Calculated properties

Compound	System	Method	Shortest bond length between an S atom of the adsorbate and an Ru atom of the surface [Å]
atomic S adsorbed on Ru(0001), with a quarter layer of O in hcp hollows (2×2)	coverage 0.99 per nm²	r2SCAN+rVV10	2.31